Computed values

formula	case	method	remark	result
one In dopant at a first-layer Rh lattice site of the Rh(110) slab	-	rev-vdW-DF2	-	height of In above the clean surface's top atoms 0.39 Å; displacement of In from the lattice site 0.39 Å; distance from In to the nearest Rh 2.75 Å; Bader charge of In 0.53 e; largest displacement of a host atom 0.04 Å
In substituting for one Al atom at a depth of 2.8 Å in Al-terminated RuAl(100)	-	rev-vdW-DF2	-	height of In above the clean surface's top atoms -2.77 Å; displacement of In from the lattice site 0.04 Å; distance from In to the nearest Ru 2.65 Å; distance from In to the nearest Al 2.88 Å; Bader charge of In 0.44 e; largest displacement of a host atom 0.12 Å
In substituting for one Si atom at a depth of 4.9 Å in Ni/Si-terminated NiSi(111)	axis convention b < a < c	rev-vdW-DF2	-	height of In above the clean surface's top atoms -4.80 Å; displacement of In from the lattice site 0.16 Å; distance from In to the nearest Ni 2.50 Å; distance from In to the nearest Si 2.78 Å; Bader charge of In 0.51 e; largest displacement of a host atom 0.34 Å
substitutional In impurity at a lattice site 3.7 Å beneath the (110) surface of Cu	-	rev-vdW-DF2	-	height of In above the clean surface's top atoms -3.65 Å; displacement of In from the lattice site 0.09 Å; distance from In to the nearest Cu 2.61 Å; Bader charge of In 0.37 e; largest displacement of a host atom 0.20 Å
In replacing one Si atom at a depth of 3.1 Å in Ni-terminated δ-Ni2Si(100)	axis convention b < a < c	rev-vdW-DF2	-	height of In above the clean surface's top atoms -3.05 Å; displacement of In from the lattice site 0.04 Å; distance from In to the nearest Ni 2.47 Å; Bader charge of In 0.43 e; largest displacement of a host atom 0.26 Å
one In dopant at a first-layer W lattice site of the W(110) slab	-	rev-vdW-DF2	-	height of In above the clean surface's top atoms 0.72 Å; displacement of In from the lattice site 0.72 Å; distance from In to the nearest W 2.91 Å; Bader charge of In -0.02 e; largest displacement of a host atom 0.08 Å
substitutional In at the Ni site 3.8 Å below the Si-terminated NiSi2(111) surface	-	rev-vdW-DF2	metastable, as a structure with a displaced host atom lies over 1 eV lower	height of In above the clean surface's top atoms -3.56 Å; displacement of In from the lattice site 0.25 Å; distance from In to the nearest Si 2.61 Å; Bader charge of In 0.05 e; largest displacement of a host atom 0.62 Å
In in place of one Si atom 3.0 Å below the Co/Si-terminated CoSi(100) surface	-	rev-vdW-DF2	-	height of In above the clean surface's top atoms -2.88 Å; displacement of In from the lattice site 0.11 Å; distance from In to the nearest Co 2.45 Å; distance from In to the nearest Si 2.73 Å; Bader charge of In 0.44 e; largest displacement of a host atom 0.30 Å
substitutional In at a lattice site 0.8 Å below the stepped Ru(10-15) surface	-	rev-vdW-DF2	-	height of In above the clean surface's top atoms -0.07 Å; displacement of In from the lattice site 0.76 Å; distance from In to the nearest Ru 2.79 Å; Bader charge of In 0.40 e; largest displacement of a host atom 0.07 Å
In substituting for one Si atom at a depth of 1.9 Å in Si-terminated PtSi(011)	axis convention b < a < c	rev-vdW-DF2	-	height of In above the clean surface's top atoms -1.97 Å; displacement of In from the lattice site 0.13 Å; distance from In to the nearest Pt 2.63 Å; distance from In to the nearest Si 2.88 Å; Bader charge of In 0.72 e; largest displacement of a host atom 0.25 Å
substitutional In at the Co site 0.7 Å below the Si-terminated CoSi2(111) surface	optimized geometry has In off its nominal site	rev-vdW-DF2	-	height of In above the clean surface's top atoms 1.42 Å; displacement of In from the lattice site 2.10 Å; distance from In to the nearest Si 2.70 Å; Bader charge of In 0.35 e; largest displacement of a host atom 0.14 Å